Formula, Space group, Method, Result
PuCoSi2, P21/m, r2SCAN meta-GGA, maximum on-site magnetic moment 4.71 Bohr magnetons; FM stabilisation energy against the most favourable competing order -80 meV per magnetic atom
AgOF, Immm, r2SCAN+rVV10, maximum on-site magnetic moment 0.47 Bohr magnetons; magnetisation μ_0M 0.00 T; FM stabilisation energy against the most favourable competing order -24 meV per magnetic atom